According to HSE06 hybrid DFT, La_Hf in monoclinic HfO₂ (charge +1, spin 1, about C1 symmetry, nucleus: Hf with 7 O at 2.02 to 2.45 Å, 2.05 Å from the atom with the most spin) (remark: a lower, rearranged state exists; the isotropic part lacks core polarization) has a principal ¹⁷⁷Hf hyperfine value (smallest in size) of -10.7 MHz, a principal ¹⁷⁷Hf hyperfine value (middle in size) of -11.2 MHz and a principal ¹⁷⁷Hf hyperfine value (largest in size) of -12.5 MHz. At the LAK on r2SCAN geometries level, an In atom (bonded to 7 O; to 6 O without the defect; 2.40 Å from the defect) at interstitial H (charge -1; as a hydroxyl; nearest metals Ga at 2.4 Å, In at 2.4 Å, Zn at 2.6 Å, In at 2.8 Å and In at 3.1 Å) in amorphous In-Ga-Zn oxide (In:Ga:Zn = 10:1:1) (remark: such values missed their lab check, which had only other elements; a learned potential made the glass; metals trap two of the electrons, and in HSE06 such forms are almost never as stable as charge +1; includes a lasting rearrangement of the glass) shows a quadrupole coupling C_Q of ¹¹⁵In of 94 MHz.